When C$_4$H$_{10}$N$_8$O$_6$ (P$\bar{1}$) is calculated with r2SCAN+rVV10 shifted to the HSE06 gap, the threshold energy for direct absorption of 1 per micrometer is 2.91 eV, the computed absorption threshold measured from the band-gap energy is 0.00 eV, the threshold energy for direct absorption of 10 per micrometer is 3.02 eV, the absorption coefficient at 589 nm from direct transitions is 0.00 per μm and the ideal solar cell efficiency η (thickness L = 0.5 μm, direct absorption) is 4.7 %.
When divanadium pentoxide (V$_2$O$_5$) (Pnma) is calculated with r2SCAN+rVV10, the average atomic basin volume of vanadium from Bader analysis is 7.7 Å3 and the average atomic basin volume of oxygen from Bader analysis is 17.0 Å3.
When La$_2$IrAl$_3$ (P6$_3$/mmc) is calculated with DFT-r2SCAN, the partial DOS of La 5d states at E$_F$ per eV and La atom is 0.91, the partial DOS of La 4f states at E$_F$ per eV and La atom is 0.093, the partial DOS of Ir 5d states at E$_F$ per eV and Ir atom is 0.54 and the partial DOS of Al 3p states at E$_F$ per eV and Al atom is 0.18.
When PdAgSn$_2$ (P$\bar{3}$m1) is calculated with DFT-r2SCAN, the shortest Pd–Sn bond length is 2.73 angstrom and the shortest Pd–Ag bond length is 2.82 angstrom.
We ran r2SCAN+rVV10 on Ce4SnSe3 (I4/mmm) and found that its Ce spin moment magnitude (with SOC) is 1.04 Bohr magnetons.
When CuRhTeO$_6$ (P$\bar{3}$1c) is calculated with DFT-HSE06, the max. abs. magnetic moment per Cu atom (within atomic spheres) is 0.83 Bohr magnetons and the max. abs. magnetic moment per Rh atom (within atomic spheres) is 0.58 Bohr magnetons.
We ran DFT-r2SCAN on Hf$_4$SnSb$_7$ (Pm) and found that its V$_{zz}$ at the Sn nucleus is -27.1 ×10²¹ V/m² and its quadrupole asymmetry parameter for tin is 0.02.
We ran DFT-r2SCAN on Mn$_{23}$B$_2$C$_4$ (Imm2) and found that its volume per atom is 10.8 A^3/atom.
We ran DFT-r2SCAN on Ru2NbSn (I4/mmm) and found that its lightness (L*) is 79, its a* value is 0.00, its b* value is -4 and its CIELAB chroma C* is 4.
We ran r2SCAN+U on Np$_2$AmO$_6$ (P$\bar{3}$m1) and found that its partial DOS of Np 6d states at E$_F$ per eV and Np atom is 0.006, its partial DOS of Np 5f states at E$_F$ per eV and Np atom is 0.28, its partial DOS of Am 6d states at E$_F$ per eV and Am atom is 0.025, its partial DOS of Am 5f states at E$_F$ per eV and Am atom is 1.08 and its partial DOS of O 2p states at E$_F$ per eV and O atom is 0.099.
We ran DFT-r2SCAN on CaLa$_2$Mg (P4/mmm) and found that its lightness (L*) is 82, its a* value is 2, its b* value is 6 and its CIELAB chroma C* is 6.
We ran DFT-r2SCAN on CdB$_2$O$_2$(OH)$_4$ (C2/c) and found that its 4d orbital population per Cd atom (occupied states) is 10, its centre of gravity of the occupied Cd 4d states with respect to the top of the valence band is -5.79 eV, its 1s orbital population per H atom (occupied states) is 0.4, its centre of gravity of the occupied H 1s states with respect to the top of the valence band is -6.24 eV, its 2p orbital population per B atom (occupied states) is 1.1 and its centre of gravity of the occupied B 2p states with respect to the top of the valence band is -5.52 eV.
We ran DFT-r2SCAN on CrCo5Al6 (Cmmm) and found that its V$_{zz}$ at the Cr nucleus is -1.17 ×10²¹ V/m², its quadrupole asymmetry parameter for chromium is 0.42, its absolute value of eQV_zz/h at the chromium nucleus is 4.24 MHz and its maximum chromium nuclear quadrupole resonance (NQR) frequency is 2.18 MHz.
We ran r2SCAN+rVV10 on LiCdTeI (R3m) and found that its hull distance is 52 meV per atom, its atomisation energy per atom is 2.62 eV atom⁻¹, its ρ is 4.59 g/cm3 and its DFT+SOC formation energy is -0.878 eV atom⁻¹.
We ran r2SCAN+rVV10 on InSiPo (R$\bar{3}$m) and found that its hull distance is 132 meV per atom, its atomisation energy per atom is 3.37 eV atom⁻¹, its ρ is 6.27 g/cm3 and its DFT+SOC formation energy is -0.014 eV atom⁻¹.
We ran DFT-r2SCAN on Pd2Pt (P-3m1) and found that its volume magnetization μ$_{0M}$ is 0.31 T and its spin polarization P at the Fermi energy is -47 %.
We ran r2SCAN+U+rVV10 on Tl$_2$HgMnCl$_6$ (C2/m) and found that its shortest Mn–Cl bond length is 2.51 angstrom, its shortest Hg–Cl bond length is 2.56 angstrom and its shortest Tl–Cl bond length is 3.21 angstrom.
When Sr$_2$Ni$_2$Zn$_{15}$ (R$\bar{3}$m) is calculated with DFT-r2SCAN, the partial DOS of Sr 4d states at E$_F$ per eV and Sr atom is 0.67, the partial DOS of Ni 3d states at E$_F$ per eV and Ni atom is 0.57 and the partial DOS of Zn 3d states at E$_F$ per eV and Zn atom is 0.007.
We ran r2SCAN+rVV10 on CsLi3At4 (Pm) and found that its hull distance is 12 meV per atom, its ρ is 5.27 g/cm3 and its DFT+SOC formation energy is -1.134 eV atom⁻¹.
We ran DFT-r2SCAN on NiPdIn$_4$ (I4/mcm) and found that its ε$_2$^inter(0.5 eV) is 83, its ε$_2$^inter(0.75 eV) is 53, its ε$_2$^inter(1 eV) is 37, its ε$_2$^inter(1.25 eV) is 21, its ε$_2$^inter(1.5 eV) is 15 and its ε$_2$^inter(2 eV) is 14.
When Y5Sn3 (P63/mcm) is calculated with DFT-r2SCAN, the real part ε$_1$ of the complex permittivity for 633 nm light is 4.4 and the ε″(633 nm) is 19.
When TiPdZnIn (F$\bar{4}$3m) is calculated with DFT-r2SCAN, the DOS at E$_F$ is 0.49 per eV per atom.
We ran DFT-r2SCAN on Hf$_2$GaGe$_3$ (Amm2) and found that its free-carrier plasma energy without interband screening is 4.21 eV, its lowest bare plasma energy over all polarisations is 3.20 eV, its lowest plasmon frequency is 18.19 eV, its solar absorptivity of the opaque material is 44 %, its T$_{vis}$ of a 10 nm film is 17 % and its hyperbolic window width is 0.00 eV.
When huntite-type gadolinium aluminium borate is calculated with DFT-r2SCAN, the 2p orbital population per B atom (occupied states) is 1.0, the centre of gravity of the occupied B 2p states with respect to the top of the valence band is -4.74 eV, the 2p orbital population per O atom (occupied states) is 5.0 and the centre of gravity of the occupied O 2p states with respect to the top of the valence band is -2.99 eV.